Calculated properties

KRbH2F4 [I422], at 2 GPa by PET-MAD-S 1.6 (machine-learned potential) -> V/N 14 Å^3/atom
BaSrSb2O4Cl2 [Amm2] by GGA-PBEsol -> V/N 19 Å^3/atom
rhombohedral CaPdAs2O6 [R3] by MACE-MPA-0 (machine-learned potential) -> V/N 16 Å^3/atom
NiPt3Al8 [Pm-3m] by HISS -> V/N 16 Å^3/atom